1. monoclinic Ga₂O₃, Br at the O position (Br_{O}), 4i Wyckoff site, 3 Ga neighbours, mean distance 1.91 Å: DD-RSH-CAM (remark: the carriers may be the host's own; a charge may not be stable; this method missed its lab check on levels) zero phonon line (electron capture at charge +2) 4.91 eV, relaxation energy (electron capture at charge +2) 1.19 eV, mean phonon energy (electron capture at charge +2) 47 meV, lower bound on the Huang Rhys factor (electron capture at charge +2) 25.2, classical barrier to nonradiative capture (electron capture at charge +2) 2.92 eV, emission peak if radiative (electron capture at charge +2) 3.73 eV
2. sinoite (Si₂ON₂), Er at the Si position (Er_{Si}): DD-RSH-CAM (remark: this method missed its lab check on levels) zero phonon line (electron capture at charge 0) 6.01 eV, relaxation energy (electron capture at charge 0) 1.47 eV, mean phonon energy (electron capture at charge 0) 81 meV, classical barrier to nonradiative capture (electron capture at charge 0) 3.49 eV, emission peak if radiative (electron capture at charge 0) 4.54 eV, emission width at 300 K (electron capture at charge 0) 0.85 eV
3. GeSi₃ (P4̄m2), Na at the Si position (Na_{Si}), ordered alloy, Wyckoff position 2g with 2 Si and 2 Ge neighbors at an average distance of 2.38 Å: DD-RSH-CAM (remark: this method missed its lab check on levels) zero phonon line (electron capture at charge +1) 0.69 eV, relaxation energy (electron capture at charge +1) 0.14 eV, mean phonon energy (electron capture at charge +1) 20 meV, lower bound on the Huang Rhys factor (electron capture at charge +1) 6.8, classical barrier to nonradiative capture (electron capture at charge +1) 0.56 eV, emission peak if radiative (electron capture at charge +1) 0.55 eV
4. ZnInGaO4 (R3m), K on Zn's site: HSE06 hybrid DFT (remark: a lower state may be missing; not checked against measurements) zero phonon line (electron capture at charge 0) 2.33 eV, relaxation energy (electron capture at charge 0) 1.18 eV, mean phonon energy (electron capture at charge 0) 45 meV, lower bound on the Huang Rhys factor (electron capture at charge 0) 25.9, classical barrier to nonradiative capture (electron capture at charge 0) 0.28 eV, emission peak if radiative (electron capture at charge 0) 1.15 eV
5. 4H-SiC, W at the Si position (W_{Si}), site 2a, first coordination shell 4 × C, average site–C distance 1.88 Å: HSE06 hybrid DFT zero phonon line (hole capture at charge 0) 1.68 eV, relaxation energy (hole capture at charge 0) 0.34 eV, mean phonon energy (hole capture at charge 0) 91 meV, lower bound on the Huang Rhys factor (hole capture at charge 0) 3.8, classical barrier to nonradiative capture (hole capture at charge 0) 1.31 eV, emission peak if radiative (hole capture at charge 0) 1.34 eV
6. 2H-WSe₂, Bi at the Se position (Bi_{Se}): r2SCAN+rVV10 with HSE06 band edges (remark: this method missed its lab check on levels) zero phonon line (electron capture at charge 0) 1.18 eV, relaxation energy (electron capture at charge 0) 0.09 eV, mean phonon energy (electron capture at charge 0) 18 meV, lower bound on the Huang Rhys factor (electron capture at charge 0) 4.7, classical barrier to nonradiative capture (electron capture at charge 0) 3.44 eV, emission width at 300 K (electron capture at charge 0) 0.16 eV
7. wurtzite CdS (P6₃mc), Ru interstitial defect (Ruᵢ): r2SCAN+rVV10 with HSE06 band edges (remark: a lower state may be missing) zero phonon line (hole capture at charge 0) 1.75 eV, relaxation energy (hole capture at charge 0) 0.39 eV, mean phonon energy (hole capture at charge 0) 25 meV, lower bound on the Huang Rhys factor (hole capture at charge 0) 15.7, classical barrier to nonradiative capture (hole capture at charge 0) 1.18 eV, emission width at 300 K (hole capture at charge 0) 0.35 eV
8. alpha-quartz SiO₂ (P3₂21), As at the O position (As_{O}): r2SCAN with HSE06 band edges (remark: this method missed its lab check on levels) zero phonon line (hole capture at charge -1) 5.18 eV, relaxation energy (hole capture at charge -1) 0.92 eV, mean phonon energy (hole capture at charge -1) 86 meV, lower bound on the Huang Rhys factor (hole capture at charge -1) 10.7, classical barrier to nonradiative capture (hole capture at charge -1) 4.92 eV, emission width at 300 K (hole capture at charge -1) 0.69 eV